Computed values

| Formula | Case | Functional | Remark | log10(net TOF / s⁻¹) at 150 °C, without competing reactions | log10(net TOF / s⁻¹) at 250 °C, without competing reactions | log10(net TOF / s⁻¹) at 350 °C, without competing reactions |
|---|---|---|---|---|---|---|
| clean W(110) surface | reaction HfCpCl3 → C5H4Cl3Hf* + H* (by C-H scission; HfCpCl3 = trichloro(cyclopentadienyl)hafnium) at a full inhibitor layer of acetylacetone (enol) (bound by Hacac → C5H7O2* + ½ H2; 2.7 per nm²), in-plane cell area 1.48 nm², pressure of the gas 10 Pa | transition-state theory on rev-vdW-DF2//r²SCAN+rVV10 | not checked against measurements; assumes that the H is carried off; with estimated vibrations | -33.0 | -27.0 | -22.9 |
| bare Ru(0001) | reaction HfCp(NMe2)3 → C11H22HfN3* + H* (by C-H scission; HfCp(NMe2)3 = (cyclopentadienyl)tris(dimethylamido)hafnium) at a full inhibitor layer of benzaldehyde (bound by benzaldehyde → C7H5O* + ½ H2; 2.5 per nm²), less one molecule per cell,, 1.57 nm² cell, gas at 10 Pa | transition-state theory on r²SCAN+rVV10 | not checked against measurements; an unconfirmed saddle; assumes that the H is carried off; with estimated vibrations | 0.8 | -0.7 | -1.6 |